ZnInGaO4 (R3m), Be on In's site, ordered model, charge -1, Be relaxed off the site, no free-carrier scattering, 1e20 defects/cm³ by HSE06 (partly with r²SCAN force constants) + T-matrix and Boltzmann transport (remark: the same calculation in r2SCAN missed its lab check on dopants that give free carriers; the defect's scattering is probably a little low; the real, disordered material conducts heat much less well) -> lattice contribution to the thermal conductivity in the c direction at 300 K 15.8 W/m-K
(101)-oriented alpha-cristobalite SiO₂ with 4.9 Q3 Si-OH surface sites per nm², band of the Si-O stretch of O bonded to Ru and Si (mixed with the bend of CH bonded to two C and Ru; C-C stretch of CH bonded to two C and Ru; 2 modes per cell) at the reacting site before the step O-Ru(C5H5)* + H2O → O-Ru(OH)* + CpH (earlier: RuCp2 binds at O-H and loses Cp as CpH), 1.6 nm² cell by PBEsol -> ⟨d⟩ of the stretching bonds 1.605 angstrom
clean GaAs(001)-c(4×4)β surface, reaction In(CH3)3(g) → In(CH3)2* + CH3* (dissociative adsorption) at the two atoms of one dimer (bare As and bare As), the dimer is the middle one of its block, 1.28 nm² cell by RPBE//r²SCAN+rVV10 (remark: r2SCAN+rVV10 missed its lab check on barriers) -> activation barrier relative to the adsorbed state 1.37 eV, energy of the transition state above the separated reactants 1.58 eV, Ea,rev 1.71 eV, overall energy barrier (largest rise from any state to a later one) 1.58 eV
ferroelectric Pca2_1 Hf₀.₅Zr₀.₅O₂(001) film sandwiched between Ti-terminated TiN(111) electrodes under short-circuit conditions, 8 cation planes thick, ordered alloy, rock-salt TiN strained to fit the film, abrupt single-domain model, polarization counted from cubic fluorite, with 1/2 F added for each outermost cation at its top interface by RPBE on r²SCAN+rVV10 geometries (remark: not checked against measurements; sensitive to spin; such voltages were far off in lab checks, mostly with the wrong sign) -> Vbi at D = 0 (top electron barrier minus bottom) 0.08 V
the aqueous cleavage of the Ti-O bond of Ti(OH)3-OTi(OH)3 (a cluster model of TiO2) by water, 4 further explicit waters, in pure water, hydrolysis by ωB97M-V/SMD//B3LYP-D4 (remark: this method missed its lab check; includes the metal's uptake of water; the metal may hold too few waters; forms with a further bridge, which can be much lower, were left out) -> complexation free energy at 25 °C (reactant complex minus separated reactants) -4.2 kJ/mol, free energy barrier to Ti–O bond breaking measured from the isolated reactants at 25 °C 36.5 kJ/mol, ΔG(separated reactants → product complex) at 25 °C 29.5 kJ/mol
vacuum-separated Hf₀.₅Zr₀.₅O₂ (211) slab containing 5 cation planes and constructed from the antipolar orthorhombic structure (space group Pbca), indexed on a 10.0 × 5.2 × 5.1 Å cell, Hf and Zr in alternate planes, at -3% biaxial strain, bare by r²SCAN+rVV10 (remark: not checked against measurements) -> bulk in-plane stress parallel to the 7.07 Å cell axis at the film's strain (negative if compressive) -14.46 GPa, σ22 for bulk material strained to match the film (axis 2 in-plane and perpendicular to the 7.07 Å cell edge, tension positive) -14.78 GPa, magnitude of the in-plane shear stress along the 7.07 Å cell edge in the bulk crystal at the same strain 1.35 GPa, diagonal component of the surface stress tensor along the 7.07 Å cell edge (tension positive) 4.69 N/m, transverse surface stress (90° to the 7.07 Å cell axis, tensile > 0) 6.73 N/m, magnitude of the shear component of the surface stress along the 7.07 Å axis 0.22 N/m
gaseous Ir(O)H2, name: dihydridooxoiridium by binary-encounter-Bethe (BEB) theory on G0W0 levels//ωB97X-D3(BJ) (remark: not checked against measurements) -> σ_ion (total, electron impact, 10 eV) 0.0479 Å², σ_ion (total, electron impact, 12 eV) 0.494 Å², σ_ion (total, electron impact, 15 eV) 1.43 Å², σ_ion (total, electron impact, 20 eV) 3.44 Å², σ_ion (total, electron impact, 30 eV) 6.01 Å², σ_ion (total, electron impact, 50 eV) 8.07 Å²
reaction Co(iPr-dad)2* → Co(CH3CH(CH3)NCHCNCH(CH3)CH3)(iPr-dad)* + H* on Co/Si-terminated CoSi(100) precovered with 10.2 H per nm², 1.56 nm² cell, iPr-dad: 1,4-diisopropyl-1,4-diazabutadiene by rev-vdW-DF2 (remark: this method missed its lab check on clean surfaces' barriers; it binds differently on the clean surface) -> ΔΔE_TS (covered − clean, each vs. gas phase) 1.59 eV
Si₅₂N₅₆H₁₆ supercell representing Si-rich amorphous SiN:H with 13 at% H, reaction Si-H + HBr → Si-Br + H2 of one molecule with one Si-H bond, at one 1.49 Å bond picked as typical, with the attacked Si bonded to 2 H and 2 N, and the leaving H to 1 Si by r²SCAN on r²SCAN+rVV10 geometries (remark: barely checked against measurements; the glass is a bond-switching model; probably about 0.2 eV too low, to judge by coupled cluster on molecules) -> transition-state energy relative to the gas-phase molecule and pristine glass 1.72 eV, E_act with respect to the molecule's most favorable state next to the bond 0.27 eV
H₂O(ads) → OH(ads) + H(ads) on Al-terminated D023-ZrAl₃(110) by rev-vdW-DF2 (remark: this method missed its lab check) -> reaction barrier measured from the adsorbed reactant 0.42 eV, apparent activation barrier, referenced to the gas-phase reactant -0.17 eV
interstitial H in amorphous In-Ga-Zn oxide (In:Ga:Zn = 2:3:1), mean over sites by HISS + transition-state theory with r²SCAN prefactors (remark: a learned potential made the glass; not checked against measurements; in r2SCAN it would probably ionise first at some sites) -> order of magnitude (log10) of the per-second rate of the lowest-barrier H hop among the metals at 100 °C, charge state -1 -0.1
bixbyite In₂O₃, Mg substitutional on In neighboring a N substitutional on O, charge +2, spin 1, on the In site with 6 O at a mean 2.19 Å, about C1 symmetry, nucleus: In with 5 O at 2.09 to 2.19 Å and 1 N at 2.55 Å, 2.55 Å from the atom with the most spin by PBEsol on HSE06 geometries -> NQCC of ¹¹⁵In 264 MHz, ∫(ρ↑ − ρ↓) dV over the atom's Voronoi cell 0.021 electrons
IrSi (No. 62), vacancy-mediated migration of Os, on Ir's site, paired with a vacancy of Ir, axes b < a < c, rich limits set by the pure elements or spontaneous vacancies, ignoring other compounds by RPBE on r²SCAN geometries (remark: the same calculation in r2SCAN missed its lab check; an upper bound; diffusion in real samples may be far faster) -> activation energy of diffusion with equilibrium vacancies, Ir-rich 4.33 eV, activation energy of diffusion with equilibrium vacancies, Si-rich 3.01 eV
Mo substituting for Al at the Σ3 (112)[1-10] symmetric tilt grain boundary in L12 Al3Sc, 0.61 solute atoms per nm² by PBEsol + Landauer transport (remark: the same calculation in r2SCAN missed its lab check on pure metals' clean boundaries; may not be converged) -> ΔRA relative to the clean boundary -0.020 fΩ m², specific resistance 1.71 fΩ m², average probability of electron reflection 49.1 %, Landauer conductance per unit area 0.2868 ×10¹⁵ S/m²
Mo (No. 229), F_Mo–F_Mo pair (both F atoms off-center), 108-site supercell, 2.20 Å apart, on lattice sites 2.73 Å apart, sharing no host neighbours, each F beside 3 Mo by r2SCAN -> relaxation volume change ΔV_rel on pairing 1.0 Å³, greatest distance moved by a host atom 0.11 angstrom, net Bader charge of fluorine -0.76 e, closest F-Mo contact 2.13 angstrom, distance of the fluorine atom from its nominal lattice position 1.13 angstrom
W (No. 223), Ni solute by optB86b-vdW on r²SCAN geometries (remark: the same calculation in r2SCAN missed its lab check on differences between solutes) -> activation energy for vacancy-mediated diffusion at equilibrium, referenced to the most stable site 6.28 eV
GaN, B substitutional on Ga neighboring a Mn substitutional on Ga, charge 0, spin 2, about C1 symmetry, nucleus: Ga with 4 N at 1.92 to 1.95 Å, 3.2 Å from the atom with the most spin by DD-PBE0 on HSE06 geometries -> ⁶⁹Ga quadrupole coupling constant 1.29 MHz, ∫(ρ↑ − ρ↓) dV over the atom's Voronoi cell 0.009 electrons
V_O carrying 2 extra H atoms near the HfO₂/Ge(001) heterointerface, 0.4 Å into the amorphous HfO2 from interface 1, the upper (001) face of Ge against HfO2 by HSE06 (remark: one site in one model) -> total spin magnetisation in charge state +1 1 μB, highest Hirshfeld atomic spin density, on Ge, q = +1 0.42 μB
bare Ru(0001), band of the rock of CH3 bonded to C (mixed with the C-C stretch of CH3 bonded to C; the 3rd highest in wavenumber of 5 such; 4 modes per cell) at the reacting site after the step SiH3(NiPr2) → SiH3* + NiPr2*, 1.0 nm² cell by rev-vdW-DF2 (remark: not checked against measurements; the product may have lower forms) -> IR band intensity per simulation cell (electric field along the surface normal) 3.7 km/mol
short-circuited Pt(111)/Hf₀.₅Zr₀.₅O₂(111)/Pt(111) capacitor with the film in the ferroelectric Pca2_1 phase, 6 cation planes thick, ordered alloy, fcc Pt strained to fit the film, abrupt single-domain model, polarization counted from cubic fluorite, polarized from bottom to top, with one O vacancy just above cation plane 5 from the bottom (by its place in the cubic fluorite), on a site that is fourfold in the bulk, one per 45 Å², neutral cell by PBEsol on r²SCAN+rVV10 geometries (remark: not checked against measurements; an electrode reconstructed) -> E_f(vacancy) (vs. O₂ at 0 K, uncorrected) 5.12 eV
Mo diffusion along the Σ3 (112)[1-10] symmetric tilt grain boundary in fcc Rh by r2SCAN (remark: this method missed its lab check) -> migration barrier of the Mo_Rh–V_Rh complex in the [11̄0] direction 1.24 eV, migration barrier of the Mo_Rh–V_Rh complex in the [111̄] direction 1.36 eV, Mo interstitial(cy) migration barrier along [11̄0] 0.80 eV, Mo interstitial(cy) migration barrier along [111̄] 0.85 eV
baddeleyite-type HfO₂, Sc substitutional on Hf, charge +1, spin 1, about C1 symmetry, nucleus: O with 2 Hf at 2.16 to 2.27 Å and 1 Sc at 2.19 Å, 2.72 Å from the atom with the most spin by r²SCAN on HSE06 geometries (remark: a lower, rearranged state exists) -> nuclear quadrupole coupling constant of ¹⁷O -10.7 MHz, ∫(ρ↑ − ρ↓) dV over the atom's Voronoi cell 0.701 electrons
3C-SiC (F-43m), Au on Si's site, 3C polytype, charge +1, spin 1, about C1 symmetry, nucleus: C with 4 Si at 1.88 to 1.89 Å, 6.38 Å from the atom with the most spin by PBEsol on HSE06 geometries (remark: the ground state is unsure) -> isotropic HFCC for ¹³C 5.13 MHz, dipolar ¹³C hyperfine coupling constant T (A∥ = a_iso + 2T) 1.42 MHz, ∫(ρ↑ − ρ↓) dV over the atom's Voronoi cell 0.026 electrons
the aqueous cleavage of the Si-O bond of Si(NH2)3-OSiH3 (a cluster model of silicon oxynitride) by two HF, 3 further explicit waters, etchant at 1 mol/L, its parts already together, associative path by r²SCAN-D4/SMD//B3LYP-D4 (remark: this method missed its lab check) -> complexation free energy at 25 °C (reactant complex minus separated reactants) -12.7 kJ/mol, activation free energy ΔG‡ from the isolated reactants to TS1 at 25 °C (H transfer with formation of the Si-F bond) -1.3 kJ/mol, Gibbs free energy of the first intermediate (adduct) relative to the separated reactants at 25 °C -55.4 kJ/mol, G(TS2) − G(separated reactants) for H transfer at 25 °C -48.5 kJ/mol, Gibbs energy ΔG of the 2nd intermediate (addition complex) relative to the infinitely separated reactants at 25 °C -78.8 kJ/mol, free energy of the Si–F bond-forming transition state TS3 relative to the isolated reactants at 25 °C -54.9 kJ/mol
Mo₂C (No. 60), Oᵢ migration, in the fastest direction, along [001] by r²SCAN + harmonic transition-state theory (remark: not checked against measurements; the lowest interstitial has a host atom off its site, which may take a high barrier to reach; in the undisturbed crystal it would dissolve less, bind to vacancies more strongly and perhaps move faster; most of the impurity would be trapped at vacancies, so a measured diffusivity would be lower; reaching this path from the most stable site may cost more) -> log10 diffusivity (m²/s, T = 100 °C) -17.8, log10 diffusivity (m²/s, T = 400 °C) -12.9, log10 diffusivity (m²/s, T = 800 °C) -10.6, diffusion Ea (local Arrhenius slope, 400 °C) 0.81 eV, log10 D0 (D0 in m²/s, T = 400 °C) -6.8
the gas-phase abstraction Ta(CH3)3Cl2 + CH3 → Ta(CH3)3Cl + CH3Cl by ωB97M-V//ωB97X-D3(BJ) (remark: this method missed its lab check on transition metals' reaction enthalpies; strong spin-orbit coupling is left out) -> 298 K reaction enthalpy 62.8 kJ/mol, Gibbs free energy of reaction at 100 °C and 1 bar 49.0 kJ/mol, Gibbs free energy of reaction at 200 °C and 1 bar 45.1 kJ/mol, Gibbs free energy of reaction at 300 °C and 1 bar 41.3 kJ/mol, Gibbs free energy of reaction at 400 °C and 1 bar 37.5 kJ/mol
ordered GeSe₀.₇₅S₀.₂₅ (No. 2), interstitial Ti, an ordered alloy by HSE06 (remark: a lower state may be missing; a charge may not be stable; this method missed its lab check on levels) -> zero-phonon line energy E_ZPL for capture of a hole by the defect with charge +1 0.93 eV
diamond(111) covered by a monolayer of H, one per top C atom, reaction C-H* + ZnEt2 → C-ZnEt* + C2H6 (ligand exchange on a hydrogen-ended surface), 0.88 nm² cell by r²SCAN+rVV10 -> Bader charge of the reacting H atom at the transition state 0.08 e, Bader charge of the reacting Zn atom at the transition state 0.89 e
amorphous In-Zn oxide (In:Zn = 1:3), O atom (neighbours Zn at 1.94 Å (which has 4 O), Zn at 2.00 Å (3 O), Zn at 2.00 Å (4 O), Zn at 2.13 Å (4 O); 2.59 Å from the defect) at an O vacancy (charge 0; the missing O was bonded to 4 Zn; nearest metals Zn at 1.6 Å, Zn at 1.8 Å, Zn at 1.9 Å, Zn at 2.1 Å and Zn at 3.5 Å), 1 eV broadening, energy scale calibrated to ZnO's measured peak by r²SCAN with a full core hole (remark: not checked against measurements; a learned potential made the glass) -> O K-edge absorption intensity at the top of peak 1 of 2 (as a cross section) 1.02 Mb, σ_abs at O K-edge peak 2 of 2 0.53 Mb
amorphous Ga-Zn oxide (Ga:Zn = 1:1), Zn atom (bonded to 4 O; 2.31 Å from the defect) at interstitial H (charge +1; as a hydroxyl; nearest metals Zn at 2.3 Å, Zn at 2.3 Å, Ga at 2.4 Å, Zn at 2.5 Å and Ga at 3.0 Å) by r2SCAN (remark: not checked against measurements; a learned potential made the glass; without the cell's charged background, about 0.2 eV higher per unit of positive charge; with the core hole its sign may differ) -> Zn 1s binding energy shift without final-state effects, relative to the Zn average in the defect-free film 0.44 eV, initial-state Zn 1s core-level binding energy shift relative to the same atom in the defect-free structure 0.46 eV
the reaction Al(N(CH3)2)2* → Al(N(CH3)2)* + N(CH3)2* on Al/Rh-terminated RhAl(110) precovered with 11.9 Al per nm², 1.01 nm² cell by harmonic transition-state theory on rev-vdW-DF2 (remark: this method missed its lab check on clean surfaces' barriers) -> 200 °C forward rate constant, log10(k/s⁻¹) 4.8, 300 °C forward rate constant, log10(k/s⁻¹) 6.2, 400 °C forward rate constant, log10(k/s⁻¹) 7.2, log10(k_rev/s⁻¹) at 300 °C, per site at unit coverages 4.0
third transition structure of acid hydrolysis by H₃O⁺ of the Si-O bond of SiF₃-OSi(OH)₃ (SiO₂ cluster model) in water, 6 further explicit waters, etchant at 1 mol/L, associative path; at this point: Si-O breaks by ωB97M-V/SMD//B3LYP-D4 -> Si–O(leaving group) Wiberg bond index 0.26, intrinsic atomic orbital (IAO) charge on the Si center 2.05 e, IAO atomic charge on the departing O atom -0.88 e